crystal & space group & theory & enthalpy of formation [eV per atom] & measured \\
\hline
orthorhombic Ga(CO$_3$)F & #20 & r2SCAN+rVV10 & -1.9 & - \\
trigonal InGaSe & #164 & r2SCAN+rVV10 & -0.4 & - \\
rhombohedral InTi$_4$N$_5$ & #166 & r2SCAN meta-GGA & -1.4 & - \\
SrZr(BO3)2 & R-3c & r2SCAN meta-GGA & -3.2 & - \\
Ni3Ga2Ge & Pnma & r2SCAN meta-GGA & -0.3 & - \\
hexagonal Bi$_2$O$_3$ & #172 & r2SCAN meta-GGA & -1.0 & Bi2O3 (P21/c): formation enthalpy = -573.9 kJ/mol \\
hexagonal Al$_3$NbO$_6$ & #194 & r2SCAN meta-GGA & -3.1 & - \\
monoclinic CuPd$_2$F$_6$ & #14 & r2SCAN+rVV10 & -1.6 & - \\
orthorhombic CdMn$_3$Ti$_2$O$_8$ & #44 & r2SCAN+U & -2.5 & - \\
tetragonal Co$_2$Be & #139 & r2SCAN meta-GGA & -0.1 & - \\
PdO2 & Pbcn & r2SCAN meta-GGA & -0.4 & - \\
rhombohedral Ga$_7$B$_3$ & #166 & r2SCAN meta-GGA & 0.2 & - \\